| Crystal | Symmetry | System | Theory | Remark | Result |
|---|---|---|---|---|---|
| CsCl-type ruthenium monoaluminide | - | (110) slab, t_film = 8.4 Å | PBE | - | density of states within about 0.2 eV of the Fermi energy 0.850 states/eV per atom |
| Th₂Cu | - | (101) surface slab, roughly 9 Å in thickness, outermost Cu sites occupied by Au | LDA | - | density of states within about 0.2 eV of the Fermi energy 1.308 states/eV per atom |
| V₂N₃ | P-3m1 | (10-10) slab, t_film = 7.2 Å | PBEsol | - | density of states within about 0.2 eV of the Fermi energy 0.378 states/eV per atom |
| CdZn | - | (11-20) surface slab, roughly 9 Å in thickness, outermost Cd sites occupied by Ag | PBE | doubtful | density of states within about 0.2 eV of the Fermi energy 0.235 states/eV per atom |
| WSiC₂ | P3m1 | (11-20) slab, t_film = 9.3 Å | PBEsol | - | density of states within about 0.2 eV of the Fermi energy 0.347 states/eV per atom |
| TiMoSi₂ | P-6m2 | (010) slab, t_film = 8.8 Å | PBEsol | - | density of states within about 0.2 eV of the Fermi energy 0.831 states/eV per atom |
| LiCdO₂ | R-3m | - | vdW-DF-C09 | - | density of states within about 0.2 eV of the Fermi energy 1.109 states/eV per atom; mean carrier speed at the Fermi energy 1.957 10⁵ m/s |
| HfZrAs₄ | Pmn2₁ | (100) slab, t_film = 3.7 Å | vdW-DF-C09 | doubtful | density of states within about 0.2 eV of the Fermi energy 0.224 states/eV per atom |
| AuPdSn₂ | P-3m1 | (11-20) slab, t_film = 6.3 Å | PBE | - | density of states within about 0.2 eV of the Fermi energy 0.458 states/eV per atom |
| LuNi₂Ge₂ | I4/mmm | (100) slab, t_film = 4.0 Å | r2SCAN | - | density of states within about 0.2 eV of the Fermi energy 0.538 states/eV per atom |
| Zr | Fm-3m | (001) surface, 6.8 Å film | r2SCAN | - | density of states within about 0.2 eV of the Fermi energy 1.882 states/eV per atom |
| W₂Mo | I4/mmm | (001) slab, t_film = 9.4 Å | WC | - | density of states within about 0.2 eV of the Fermi energy 0.975 states/eV per atom |
| TaTi₂Se₆ | C2/m | ultrathin sheet, 1L | r2SCAN+rVV10 | - | density of states within about 0.2 eV of the Fermi energy 0.420 states/eV per atom |
| CsC8 | P6/mmm | (10-10) surface, 17.2 Å film | PBEsol | - | density of states within about 0.2 eV of the Fermi energy 0.403 states/eV per atom |
| WIrO4 | P21/c | (001) surface, 5.2 Å film | PBEsol | - | density of states within about 0.2 eV of the Fermi energy 0.569 states/eV per atom |
| ZrTi₂N₃ | Immm | - | PBE | - | density of states within about 0.2 eV of the Fermi energy 0.425 states/eV per atom |